* WMoS3Se (Cm), sheet, 1 layer: GGA-PBE electron band mass 0.40 m_0
* rock-salt NaBr (Fm3̄m), (001) face, 12.1 Å thin film: r²SCAN (remark: doubtful: it includes the strain energy of another functional's geometry) surface energy 0.17 J m-2 [observed: surface energy 0.178 J/m² ((001) face, extrapolated to 0 K, cleavage or contact angle)]
* ordered WAsI₀.₅Br₀.₅ (Pm): rev-vdW-DF2 cell volume per atom 22.1 Å^3/atom
* HfPtS4 (P2/m), sheet, 3 layers: optB88-vdW (remark: doubtful: the cells may differ in a second way, such as a distortion that only some of them made, so their differences needn't come from the stated change) electron affinity (EA) 5.52 eV
* ordered Mg₂Sn₀.₂₅Si₀.₅Ge₀.₂₅ (I4/mmm): MACE-MPA-0 (machine-learned potential) vt (polycrystal) 3.309 km s⁻¹, θD^el 387.2 K
* InAlGa₄N₆ (Cm): GGA-PBEsol average high-frequency dielectric constant 6.048
* Co (Fm3̄m), (111) face, 6.1 Å thin film: RPBE electron work function 4.85 eV [observed: Co (fcc, Fm-3m): work function 5 eV]
* L12 LaSn3 (Pm-3m), neutral La interstitial, 32-atom cell, La-rich: GGA-PBE (remark: doubtful: it includes the strain energy of another functional's geometry) formation enthalpy 1.80 eV
* diamond cubic Si, (110) face, H-capped slab of thickness 3.9 Å: HSE06@PBE valence band maximum below the vacuum level 5.55 eV
* Sc3InAlN5 (Imm2), neutral Sc vacancy (site 3 of 3), 30-atom cell: GGA-PBEsol (remark: doubtful) net spin magnetization integrated over the cell 0.258 μB, largest single-site spin moment (m_max) 0.102 μB
* CdSnP₂ (R3m), Sn-site Bi, 1 in every 7 substituted: GGA-PBE substitution energy 0.81 eV
* Ba₂CaMoO₆ (Fm3̄m): r²SCAN (remark: doubtful) harmonic mean of the directional hole effective masses 1.869 m_0
* Mo₃ReS₆Se₂ (Cm), S-site Cl (site 1 of 6), Cl doping level: 8.33%: LDA electronic density of states near the Fermi level (within about 0.4 eV) 0.186 states/eV per atom
* Cd2Zn2SeS3 (Fmm2): GGA-PBEsol density ρ 4.862 g/cm^3, average nearest-neighbor distance 2.397 Å, unit-cell parameter a 7.933 Å, b 7.987 Å, unit-cell edge length c 11.45 Å, average nearest-neighbor distance around S (CN = 4) 2.430 Å
* Ga₂AlP₃ (P3m1), neutral Al-site vacancy (site 2 of 2), 48-atom supercell, referenced to the pure elements: SevenNet-l3i5+D3(BJ) (machine-learned potential) formation enthalpy 3.51 eV
* Cd₃Zn₃S₄Se₂ (P3m1), neutral Zn-site vacancy (next to 1 S and 3 Se), 36-atom supercell, referenced to the pure elements: LDA (remark: doubtful: it includes the strain energy of another functional's geometry) formation enthalpy 3.63 eV
* ordered Sn₀.₅Ge₀.₅Se₀.₂₅S₀.₇₅, two-dimensional structure: r2SCAN+rVV10 (remark: doubtful) electron affinity (EA) 4.00 eV
* ordered GeS₀.₅Te₀.₅ (Cm), (010) face, 6.0 Å thin film: LDA valence band maximum below the vacuum level 4.96 eV
* Cs₂O (Pnnm), (001) face, 10.5 Å thin film: PBEsol+D3 (remark: doubtful) calculated bandgap energy 0.78 eV [observed: Cs2O (R-3m): band gap 2.0 eV (n-type)]
* MoN, (112̄0)-cut slab, around 9 angstroms thick, outermost molybdenum swapped out for tungsten: HSE (remark: doubtful: this k-mesh is coarse for a metal) electron work function 4.71 eV
* AlSb (I-4m2), neutral Al vacancy, under +1.6% of biaxial strain in the (001) plane, 54-atom cell, Al-rich: PET-OMat-S (machine-learned potential) formation enthalpy 2.41 eV
* Zn5S3Se2 (R3m), (11-20) surface, 5.9 Å film: GGA-PBE valence band maximum below the vacuum level 6.03 eV
* InBi (F-43m), (110) surface, 4.8 Å film: RPBE (remark: doubtful: it includes the strain energy of another functional's geometry) surface energy 0.13 J m-2
* NaLiS2 (P3m1): SCAN (remark: doubtful: it includes the strain energy of another functional's geometry) formation enthalpy -1.04 eV atom⁻¹